Calculations on cobalt metal in P6_3/mmc (pure shear stress on the (0001) plane in the [2-1-10] direction) with GGA-PBEsol yield a μ_tot per 2-atom cell (shear strain γ = 0%) of 3.14 μ_B, a μ_tot per 2-atom cell (shear strain γ = 1.4%) of 3.14 μ_B, a μ_tot per 2-atom cell (shear strain γ = 3.5%) of 3.15 μ_B, a μ_tot per 2-atom cell (shear strain γ = 7%) of 3.15 μ_B and a μ_tot per 2-atom cell (shear strain γ = 10.5%) of 3.17 μ_B.